reaction Mo((CH3)3CN)2Cl2* → Mo(CH3C(CH2)(CH3)N)((CH3)3CN)Cl2* + H* on Mo(110) precovered with 9.1 CO per nm², 1.75 nm² cell
functional: RPBE//rev-vdW-DF2
remark: the surface itself rearranges; the layer rearranges into a higher form than its reference, and a lower one may exist; it may split as it lands; a ligand has nearly left the adsorbed molecule; the reactant is unbound in this method, so this means little
forward activation barrier from the adsorbed reactant: 0.99 eV

W_Si at the coincidence-site-lattice interface between Si-terminated CoSi2(111) and bilayer graphene, one solute atom per 1.10 nm², matched at 3:7 surface cells, rotated by 10.9°, graphene strained by 0.1% and 0.1%
functional: r2SCAN+rVV10
remark: the same calculation in r2SCAN missed its lab check; an idealized interface, with no sites tried inside the graphene
Rice-Wang change in cleavage work per impurity atom (negative when embrittling), impurity left on the CoSi2 side of the cleaved interface: 0.02 eV
shift in the work of separation per unit interface area due to segregation, for cleavage leaving the solute on CoSi2: 0.00 J m-2

bare CoSi2(111), ending in a Si-Co-Si trilayer, ordered monolayer of the carboxylic acid C5H10O2 (R-COOH → RCOO* + ½ H2, R = butyl)
functional: rev-vdW-DF2
remark: not checked against measurements; a small difference, which magnifies errors
energy change per molecule added on taking the packing density from 3.28 to 4.10 per nm² (negative if energy is released): -2.3 eV

the reaction CCH2CHCC* + O* → CCHCHCC* + OH* on Ir(100)
functional: optB88-vdW//rev-vdW-DF2
remark: not checked against measurements
energy of reaction with all species adsorbed separately: -0.10 eV

Ti2AlC (space group P6_3/mmc), W interstitial migration
functional: optB86b-vdW on r2SCAN geometries
remark: not checked against measurements; a lower, disordered structure isn't counted
energy cost of the true interstitial over the most stable form, where it replaces a host atom on its site: 0.03 eV

the reaction Ni(dmap)2* → Ni(dmap)* + dmap* on Al/Ni-terminated NiAl(110) precovered with 1.2 dmap per nm², 1.64 nm² cell, dmap: 1-dimethylamino-2-propoxide
functional: optB88-vdW//rev-vdW-DF2
remark: the same calculation in rev-vdW-DF2 missed its lab check on clean surfaces' barriers; the layer has a lower arrangement that the search missed; the search may have missed a lower arrangement of the layer; DFT didn't follow the whole path
forward activation barrier from the adsorbed reactant: 0.20 eV

hydroxylated (-111) surface of monoclinic HfO2 with 2.3 terminal OH/nm² and 2.3 bridging OH/nm², band of the symmetric Mo-O stretch of O bonded to Hf and Mo (one mode per cell) at the reacting site before the step O-MoO2Cl* + H2O → O-MoO2(OH)* + HCl (earlier: MoO2Cl2 binds at O-H and loses Cl as HCl), 1.3 nm² cell
functional: r2SCAN+rVV10
d_avg of the bonds involved in the stretching mode: 1.761 Å
bond-parallel Cartesian force constant k∥ between the two bonded atoms: 33.4 eV/Å²

zinc-blende SiC, native Si interstitial (Si(i)), 3C polytype, charge +3, spin 1/2, about C3v symmetry, nucleus: C with 5 Si at 1.82 to 2.02 Å, 1.82 Å from the atom with the most spin
functional: r2SCAN on HSE06 geometries
remark: the cell is far too small for this state; in a test radical the isotropic part was over 25% off the all-electron value
isotropic ¹³C hyperfine coupling constant: 63.7 MHz
dipolar ¹³C hyperfine coupling constant T (A∥ = a_iso + 2T): 0.13 MHz